First-principles data

At the the RPA on a second structure type (on r2SCAN's orbitals) level, LiBeP (P63/mmc) (type: half-Heusler) shows a RPA relative energy of the half-Heusler phase of 46 meV/atom and an abs(ΔE_RPA) relative to the half-Heusler phase of 46 meV/atom. According to the RPA on a second structure type (on r2SCAN's orbitals), NaBaP (P63/mmc) (type: half-Heusler) has a RPA relative energy of the half-Heusler phase of -5 meV/atom and an abs(ΔE_RPA) relative to the half-Heusler phase of 5 meV/atom.